Calculated properties

| formula | symmetry | system | theory | remark | surface energy γ [J/m²] |
|---|---|---|---|---|---|
| Ti5AlSb2 | I4/mcm | (001) surface | r2SCAN meta-GGA | - | 1.68 |
| (11-2) Sr2GeTe2S2 surface | P21/m | - | r²SCAN+rVV10 | - | 0.48 |
| Pd2AgBi | Fm-3m | (211) surface | r2SCAN meta-GGA | - | 0.96 |
| La2TiO5 | Pnma | (210) surface | r²SCAN+U+rVV10 | - | 0.83 |
| Zr3P | P42/n | (210) surface | r2SCAN meta-GGA | - | 1.93 |
| (2-1-13) CdGeO3 ilmenite surface | - | - | r2SCAN meta-GGA | - | 0.97 |
| (111) MnP-type RuAs surface | - | - | r2SCAN meta-GGA | - | 1.40 |
| (10-11) TiNb3O6 surface | R-3 | - | r2SCAN meta-GGA | - | 0.92 |
| (100) SrLu2O4 surface | Pnma | - | r2SCAN meta-GGA | - | 1.22 |
| (210) MgCd4O5 surface | I-4 | - | r2SCAN meta-GGA | - | 1.02 |
| (100) schafarzikite-type CoSb2O4 surface | - | - | r2SCAN meta-GGA | - | 0.43 |
| CdZn2Te3 | Cc | (010) surface | r²SCAN+rVV10 | - | 0.41 |
| (100) La4MgTi3O12 surface | P-1 | - | r2SCAN meta-GGA | - | 1.28 |
| (121) Ag2BeSiTe4 surface | I-4 | - | r2SCAN meta-GGA | - | 0.37 |
| (001) LuBi2O4Cl surface | P4/mmm | - | r²SCAN+rVV10 | may be polar | 1.21 |
| (111) MnRhZn6 surface | Fm-3m | - | r2SCAN meta-GGA | - | 1.06 |
| (20-21) CaAu2Zn3 surface | P6/mmm | - | r2SCAN meta-GGA | - | 1.00 |
| (101) CuInSnSe4 surface | I-4 | - | r2SCAN meta-GGA | may be polar | 0.46 |
| (11-20) Zr5Si3B surface | P63/mcm | - | r2SCAN meta-GGA | - | 2.02 |
| TmMn6Si6 | P6/mmm | (11-20) surface | r2SCAN meta-GGA | - | 1.90 |
| (001) Li4Sr3Si2N6 surface | C2/m | - | r2SCAN meta-GGA | - | 1.07 |
| (110) Th3In2C surface | Cmmm | - | r2SCAN meta-GGA | - | 1.11 |
| (001) inverse spinel NiGa2O4 surface | Imma | - | r²SCAN+U | may be polar | 1.91 |
| Ba7SrTi8O24 | I4mm | (110) surface | r2SCAN meta-GGA | - | 1.33 |
| (02-21) HgCdSeS surface | R3m | - | r2SCAN meta-GGA | - | 0.37 |
| (111) Ba6Sr2Ni surface | Fm-3m | - | r2SCAN meta-GGA | - | 0.27 |
| ZnAl2GeN4 | Pmn21 | (120) surface | r²SCAN+rVV10 | - | 2.34 |
| (101) InAs2Te surface | P4/mmm | - | r²SCAN+rVV10 | perhaps lowered by a distortion | 0.20 |
| (210) TlAs surface | F-43m | - | r2SCAN meta-GGA | - | 0.37 |
| AlZr4N3 | P63/mmc | (10-12) surface | r2SCAN meta-GGA | - | 1.97 |
| (311) Y5Au2 surface | C2/c | - | r2SCAN meta-GGA | - | 1.14 |
| (211) Ba2TmNbO6 surface | Fm-3m | - | r2SCAN meta-GGA | - | 1.40 |